Calculated properties

We ran rev-vdW-DF2 on SiHCl(ads) on Si-terminated MoSi2(112), tetragonal phase and found that its shortest silicon-silicon bond from adsorbate to surface is 2.28 Å, its minimum bond length from adsorbed-species silicon to surface molybdenum is 2.56 Å, its Si–H bond length in the adsorbate is 1.50 Å and its Si–Cl bond length in the adsorbate is 2.10 Å.
When SiH2(NEt2)2 adsorbed on bare C54-TiSi2(001) (coverage 0.64 per nm², intact) is calculated with r²SCAN+rVV10 (remark: partly dissociated, with a bond stretched by over 18%; the thin slab distorts; the surface is metastable, as it has a lower form), the shortest bond from adsorbate Si to surface Si is 2.40 Å, the min. d(N–Ti), adsorbate N to surface Ti is 2.19 Å, the largest adsorption-induced change in Si-N bond length is 0.330 Å, the largest adsorption-induced change in C-N bond length is 0.033 Å and the largest adsorption-induced change in Si-H bond length is 0.029 Å.